Calculated properties

| Formula | Symmetry | Functional | Cell volume per atom [Å³/atom] |
|---|---|---|---|
| AsLa2Pd2Si | No. 187 | PET-OMAD-S (machine-learned potential) | 21.7 |
| AgAu3C8K4 | No. 69 | r²SCAN | 24.6 |
| CoSb2-type iridium pernitride | - | HSE06 | 9.1 |
| O4Zr3 | No. 69 | r²SCAN | 12.4 |
| B3Ba3LiN6Sr | No. 166 | PET-OMAD-S (machine-learned potential) | 16.2 |
| Ag2Pt4SSe5 | No. 8 | PBEsol | 19.6 |
| AlNi4SbZr2 | No. 12 | r²SCAN | 15.2 |
| Cd8S6SeTe | No. 6 | PET-MAD-S 1.6 (machine-learned potential) | 26.9 |
| Ag4Zr | No. 12 | SevenNet-l3i5 (machine-learned potential) | 18.8 |
| AlNb6Sn | No. 200 | SevenNet-l3i5 (machine-learned potential) | 18.3 |
| AlMo5 | No. 12 | OFR2 | 15.3 |
| Pb5S2SeTe2 | No. 12 | PBEsol | 29.1 |